Task: estimate the r²SCAN result for an O atom (bonded to 1 In and 3 Zn; 2.79 Å from the defect) at interstitial H (charge -1; as H on metal; nearest metals In at 1.7 Å, In at 2.4 Å, In at 3.1 Å, Zn at 3.3 Å and Zn at 3.6 Å) in a-In–Ga–Zn–O with cation ratio In:Ga:Zn = 4:2:3 (remark: such values missed their lab check; a learned potential made the glass; usually not the lowest form at this charge; the sign means little, as η is near 1).
Answer: C_Q (e²qQ/h) of ¹⁷O -1.64 MHz and asymmetry parameter η of the electric field gradient tensor 0.94

Q: What does ωB97X-D3(BJ) give for gaseous Ta(GeH3)Cl4 (name: tetrachloro(germyl)tantalum)?
A: The Hirshfeld charge of the tantalum atom is 0.51 e, the Hirshfeld charge on the germyl ligand is -0.05 e, the least positive Hirshfeld partial charge among the chlorine atoms is -0.12 e and the most positive Hirshfeld charge on a single Cl atom is -0.11 e.

Task: estimate the r²SCAN-D4//ωB97X-D3(BJ) result for the gas-phase dissociation TiEtCl3 → TiCl3 + C2H5 (remark: not checked against measurements).
Answer: bond strength (BDE, 0 K) 2.16 eV

Q: What does transition-state theory on HSE06-D3(BJ)//r²SCAN+rVV10 give for the etch step (*Si)2(*SiF)SiF + MeOH(g) → (*Si)2(*SiF)Si(OCH3) + HF(g) (MeOH replacing F) on Si(100)-(2×1), with one F on each dimer atom (1.18 nm² cell) (remark: r2SCAN+rVV10 missed its lab check on barriers)?
A: The log10(r/s⁻¹) for barrier crossing per vacant site from the gas at 1 Torr and 25 °C is -5.2, the log10(r/s⁻¹) for barrier crossing per vacant site from the gas at 1 Torr and 250 °C is -2.3, the log10(r/s⁻¹) for barrier crossing per vacant site from the gas at 1 Torr and 600 °C is -0.7, the log10 of the rate constant in s⁻¹ for passage from the adsorbed state through the TS at 25 °C is -1.2, the log10 of the rate constant in s⁻¹ for passage from the adsorbed state through the TS at 250 °C is 4.6 and the log10 of the rate constant in s⁻¹ for passage from the adsorbed state through the TS at 600 °C is 7.6.

Task: estimate the harmonic transition-state theory on optB88-vdW//rev-vdW-DF2 result for CCN* dissociation into CN* and C* on the Si-terminated NbSi2(10-12) surface (remark: the same calculation in rev-vdW-DF2 missed its lab check on barriers; the surface itself rearranges).
Answer: lg(k_fwd/s⁻¹) at 200 °C -1.7, lg(k_fwd/s⁻¹) at 300 °C 0.9, lg(k_fwd/s⁻¹) at 400 °C 2.8 and log10 of the reverse rate constant in s⁻¹ at 300 °C, per site at unit coverages 5.9

Task: estimate the HSE result for regular aluminum-oxygen bond near the interface of amorphous ZrO2 on amorphous Al2O3 (1.0 Å into the amorphous Al2O3 from interface 1, total charge 0, reaction: Al-O + H2 → Al-H + H-O) (remark: one path at one site in one model; not checked against measurements).
Answer: energy change from the isolated neutral site and gaseous H2 to the initial state 1.85 eV, energy of the transition state with respect to the neutral site plus free H2 2.13 eV and energy of the reaction-path end point relative to the neutral site and H2 at infinite separation 1.76 eV

Task: estimate the B2GP-PLYP-D3(BJ)//ωB97X-D3(BJ) result for the gas-phase dissociation ZrMeF2 → ZrMeF + F (remark: not checked against measurements; a ground state's spin is unsure).
Answer: bond strength (BDE, 0 K) 6.98 eV

Q: What does LAK + Boltzmann transport with a constant relaxation time give for RuNbB (Pmma) (r2SCAN structure, axes b < c < a) (remark: the same calculation in r2SCAN missed its lab check on Hall coefficients for a constant mean free path; a component's sign depends on the scattering that is assumed; so anisotropic that a polycrystal's value can lie far from the mean)?
A: The ordinary low-field Hall coefficient RH for B ∥ a at 295 K (negative for electrons) is 1.08 ×10⁻¹⁰ m³/C, the ordinary Hall coefficient for B ∥ b and ωcτ ≪ 1 at 295 K (RH < 0 for electrons) is -10.1 ×10⁻¹⁰ m³/C, the low-field ordinary Hall coeff. (295 K, B ∥ c, n-type negative) is -2.78 ×10⁻¹⁰ m³/C and the 295 K ordinary Hall coeff. (low field, avg. over directions, − for electrons, + for holes) is -3.93 ×10⁻¹⁰ m³/C.

Task: estimate the r²SCAN result for an O atom (neighbours Zn at 1.97 Å (which has 4 O), In at 2.13 Å (4 O), Zn at 2.23 Å (5 O), In at 2.23 Å (4 O); 2.23 Å from the defect) at an O vacancy (charge +1; the missing O was bonded to 3 In; nearest metals In at 2.0 Å, In at 2.0 Å, In at 2.2 Å, Zn at 3.2 Å and Zn at 3.2 Å) in indium zinc oxide (amorphous, 1 In per 5 Zn) (remark: a learned potential made the glass; it may ionize in a larger cell; this form is never the stable one in HSE06).
Answer: s contribution to the local spin moment in the PAW sphere 0.007 electrons and np↑ − np↓ within the atomic PAW sphere 0.057 electrons

Task: estimate the HSE result for a Si dangling bond (backed by two N and one O) with added H near the interface of Si4O5N2 on Si(001) (1.9 Å into the amorphous Si4O5N2 from interface 1) (remark: one site in one model).
Answer: net spin moment of the cell at charge 0 0.00 Bohr magnetons

Q: What does PBE0-D3(BJ) give for the gas-phase reaction PH2I → PH2 + I?
A: The bond dissociation enthalpy at 298 K is 212.2 kJ mol⁻¹ and the reaction entropy change at 298 K, 1 bar is 118 J/(mol K).

Task: estimate the optB88-vdW//rev-vdW-DF2 result for the reaction Ru(C2H5)(Cp)* → Ru(C2H5)* + (Cp)* on Ru(10-11) (remark: the same calculation in rev-vdW-DF2 missed its lab check; the barrier may be far too high, as the path may not begin at the reactant's lowest pose).
Answer: activation energy (Ea) relative to the adsorbed reactant state 0.72 eV